- cadmium iron tin oxide CdFe₂SnO₆ (Pbcm, no. 57): r2SCAN+U magnetic moment 0.00 μB per atom
- copper palladium oxide Cu₂PdO₃ (C2/c, no. 15): r2SCAN+U theoretical least direct gap 1.37 eV
- FeTa3N6 (P1): r2SCAN meta-GGA formation energy -0.97 eV per atom
- calcium iron nickel phosphide CaFeNiP₂ (I4̄m2, no. 119): r2SCAN meta-GGA bulk modulus 69 GPa
- Pa₂AsS (R3̄m, no. 166): r2SCAN meta-GGA bulk modulus 132 GPa
- Mn₉FeZnAl₄B₁₀ (013) (Amm2, no. 38): r2SCAN meta-GGA surface energy 2.20 J/m²
- Sr₂Ge₂Si (Fmmm, no. 69): r2SCAN meta-GGA magnetic moment 0.00 μB per atom
- Cs₁₀Rb₂TiPb₅Sn₃S₄ (110) (P1̄, no. 2): r2SCAN+rVV10 ionization energy 2.22 eV
- tantalum tungsten oxide Ta₂WO₇ (C2/c, no. 15): r2SCAN+rVV10 (remark: the magnetic order is undecided) magnetic moment 0.20 μB per atom
- PdCu2Bi (Fm-3m): r2SCAN+rVV10 magnetic moment 0.00 μB per atom
- intermetallic Y₂Fe₂CoIr (C2/m, no. 12): r2SCAN meta-GGA volume 16.8 Å³ per atom
- monoclinic diarsenic triselenide (P2₁/c, no. 14): HSE06 hybrid DFT theoretical band gap 2.07 eV; vs experiment: band gap = 2.1 eV (crystalline)
- Ba3ScInSb4 (Cc): r2SCAN meta-GGA magnetic moment 0.00 μB per atom
- magnesium tantalum oxide Mg₂Ta₂O₅ (P1̄, no. 2): r2SCAN meta-GGA volume 11.3 Å³ per atom
- palladium hafnium fluoride PdHfF₆ (R3̄, no. 148): r2SCAN meta-GGA volume 15.2 Å³ per atom
- BaBiSnF7 (P4/nmm): r2SCAN meta-GGA formation energy -2.96 eV per atom